Calculated properties

Crystal	Space group	Case	Theory	Result
W2RuC	P-6m2	no spin	r2SCAN meta-GGA	formation energy 0.0 eV per atom
VWO₄	Pbcn	-	PBEsol+DMFT at 600 K	magnetic ions' share of the states at the poorer edge of the gap by DMFT, taken as 0 if there is no gap or a wide band sets it 16 %; quasiparticle weight by DMFT 0.00